DFT results

[PBEsol+DMFT] AlNi5 (Cmmm): largest screened d-shell local moment in the paramagnetic phase = 0.184 μ_B, maximum instantaneous local moment of a d shell = 1.020 μ_B, mass enhancement factor = 1.827
[PBEsol+DMFT] Hf4CoSi (I422): largest screened d-shell local moment in the paramagnetic phase = 0.209 μ_B, maximum instantaneous local moment of a d shell = 1.454 μ_B, mass enhancement factor = 1.102
[PBEsol+DMFT] AlTiRu (I4mm): largest screened d-shell local moment in the paramagnetic phase = 0.312 μ_B, maximum instantaneous local moment of a d shell = 1.612 μ_B, mass enhancement factor = 1.235
[PBEsol+DMFT] NiCrP (P-62m): largest screened d-shell local moment in the paramagnetic phase = 2.348 μ_B, maximum instantaneous local moment of a d shell = 2.942 μ_B
[PBEsol+DMFT] WNb3O8 (Pm-3m), +1.6% uniaxial strain along [111]: largest screened d-shell local moment in the paramagnetic phase = 1.432 μ_B, maximum instantaneous local moment of a d shell = 1.883 μ_B, mass enhancement factor = 3.354
[PBEsol+DMFT] L12 Pt3Fe, +0.8% biaxial strain in the (001) plane (remark: not the ground state): largest screened d-shell local moment in the paramagnetic phase = 2.916 μ_B, maximum instantaneous local moment of a d shell = 3.052 μ_B
[PBEsol+DMFT] RhTa2 (I4/mcm): largest screened d-shell local moment in the paramagnetic phase = 0.000 μ_B, maximum instantaneous local moment of a d shell = 1.255 μ_B, mass enhancement factor = 1.011
[PBEsol+DMFT] RhIrCoW (I-4m2): largest screened d-shell local moment in the paramagnetic phase = 0.753 μ_B, maximum instantaneous local moment of a d shell = 1.607 μ_B, mass enhancement factor = 1.760
[PBEsol+DMFT] VMgO3 (Cmcm), -3% uniaxial strain along [001], other dimensions held: largest screened d-shell local moment in the paramagnetic phase = 1.007 μ_B, maximum instantaneous local moment of a d shell = 1.584 μ_B
[PBEsol+DMFT] FeGaLa2O6 (R-3) (remark: not the ground state): largest screened d-shell local moment in the paramagnetic phase = 4.676 μ_B, maximum instantaneous local moment of a d shell = 4.706 μ_B
[PBEsol+DMFT] SnNi3 (I4/mmm): largest screened d-shell local moment in the paramagnetic phase = 0.136 μ_B, maximum instantaneous local moment of a d shell = 0.982 μ_B, mass enhancement factor = 1.524
[PBEsol+DMFT] dimolybdenum nitride (Mo2N) (R-3m), at 8 GPa: largest screened d-shell local moment in the paramagnetic phase = 0.114 μ_B, maximum instantaneous local moment of a d shell = 1.735 μ_B, mass enhancement factor = 1.131